formula; space group; functional; remark; ΔE relative to the Fd3̄m configuration [meV/atom]
TiW; P4₂/mmc; r²SCAN+rVV10; doubtful: it includes the strain energy of another functional's geometry; 7.011